When PtPdTi10 in C2/m is calculated with PET-OMAD-S (machine-learned potential) (remark: doubtful: the cell and its end members may not have kept one structure), the alloy formation enthalpy from the Cmmm parent compounds Ti5Pd and Ti5Pt is -1.652 meV atom⁻¹.